Calculated properties

Within DFT-r2SCAN, Si-doped cubic BN (F-43m) with 3.12% of the B sites substituted (2.7×10²¹ cm⁻³) (periodic charge-neutral doping, pristine r2SCAN lattice constants) (remark: the same calculation in HSE06 missed its lab check) is found to have a SOC-induced change in the optical effective mass (undoped host, rigid-band approximation, same electron concentration) of 0.0 %.
O-substituted AlN (P63mc, N-site dopant fraction 2.78%, dopant concentration 1.3×10²¹ cm⁻³) (periodic charge-neutral doping, pristine r2SCAN lattice constants) was studied in DFT-r2SCAN (remark: the same calculation in HSE06 missed its lab check), where its SOC-induced change in the optical effective mass (undoped host, rigid-band approximation, same electron concentration) equals 0.0 %.
GaSb (F-43m) with Sn on 6.25% of the Ga sites (1.1×10²¹ cm⁻³) (periodic array of neutral dopants, at the undoped r2SCAN+rVV10 lattice) was studied in DFT-r2SCAN (remark: the same calculation in HSE06 missed its lab check), where its SOC-induced change in the optical effective mass (undoped host, rigid-band approximation, same electron concentration) equals 2 %.
2H-WS₂ (P63/mmc) containing 2.3×10²¹ cm⁻³ substitutional Cl_S defects (6.25% of S sites) (bulk layered, fixed cell of the undoped crystal (r2SCAN+rVV10), periodic neutral dopants, 3m site) was studied in r2SCAN on r2SCAN+rVV10 geometries (remark: the same calculation in HSE06 missed its lab check; another form is close in energy, and other methods may prefer it), where its SOC-induced change in the optical effective mass (undoped host, rigid-band approximation, same electron concentration) equals 14 %.
InN (P63mc) with S on 6.25% of the N sites (2.0×10²¹ cm⁻³) (periodic array of neutral dopants, at the undoped r2SCAN lattice) was studied in DFT-r2SCAN (remark: the same calculation in HSE06 missed its lab check), where its SOC-induced change in the optical effective mass (undoped host, rigid-band approximation, same electron concentration) equals 0.0 %.